Computed values

Calculations on AgSb₂Se₄ (R3̄m) with SCAN+rVV10 (remark: doubtful) yield an electronic DOS in a window of about ±0.2 eV centered on the Fermi energy of 0.448 states/eV per atom.
Calculations on CaZnOTe (P63mc) (on the lattice of SrZnOTe) with DFT (PBEsol) yield a computed VBM–CBM gap of 1.52 eV.
With EAM (force field), we obtain for Ta₂W₃ (I4/mmm) a bulk elastic modulus of 254 GPa.
Calculations on Rb3KZn2Pb2 (Pm) (-0.75% biaxial strain in the (001) plane) with WC (remark: doubtful: the gap is so narrow that the bands may be crossed or inverted) yield a computed VBM–CBM gap of 0.09 eV.
Calculations on HgCdSSe (Cm) with HSE12s yield a computed smallest valence-to-conduction band gap at the same k-point of 1.005 eV.
With HSE06+D3(BJ), we obtain for ZrMo₂S₈ (P3̄m1) a computed smallest valence-to-conduction band gap at the same k-point of 1.089 eV.
Calculations on RuCoCu₂Al₆ (P3m1) with SG4 yield a V/N of 14.4 Å³/atom.
With r2SCAN meta-GGA, we obtain for MoRu₅ (Cmmm) a first-shell Ru bond distance (max.) of 2.725 angstrom.